Task: estimate the r²SCAN+U result for monoclinic SnCoLa2O6 in P2_1/c.
Answer: magnetization M 0.00 Bohr magnetons per atom

Q: What does r2SCAN meta-GGA give for Lu2BeO4 in P21/m?
A: The magnetization M is 0.00 Bohr magnetons per atom.

Task: estimate the r²SCAN+rVV10 result for trigonal ThBaI6 in P-31c.
Answer: magnetization M 0.00 Bohr magnetons per atom

Q: What does r2SCAN meta-GGA give for orthorhombic LiSiBO4 in C222_1?
A: The magnetization M is 0.00 Bohr magnetons per atom.

Q: What does r2SCAN meta-GGA give for monoclinic Ag15Mn2O3 in Cm?
A: The magnetization M is 0.00 Bohr magnetons per atom.

Task: estimate the HSE06 hybrid DFT result for orthorhombic Na2Ga2O7B2 in Ama2.
Answer: magnetization M 0.00 Bohr magnetons per atom

Q: What does HSE06 hybrid DFT give for monoclinic TiZrLi4N4 in Cm?
A: The magnetization M is 0.00 Bohr magnetons per atom.

Task: estimate the r²SCAN+U result for rhombohedral Cr2AlCoO6 in R3.
Answer: magnetization M 0.60 Bohr magnetons per atom

Task: estimate the r²SCAN+rVV10 result for Cs2ThO3 in C2/m.
Answer: magnetization M 0.00 Bohr magnetons per atom

Task: estimate the DFT (PBE) result for cubic Cu4MgY in F-43m.
Answer: magnetization M 0.00 Bohr magnetons per atom

Task: estimate the r2SCAN meta-GGA result for trigonal Cd2SrP2 in P-3m1.
Answer: magnetization M 0.00 Bohr magnetons per atom

Task: estimate the r²SCAN+U result for cubic MnMgLa2O6 in Fm-3m.
Answer: magnetization M 0.00 Bohr magnetons per atom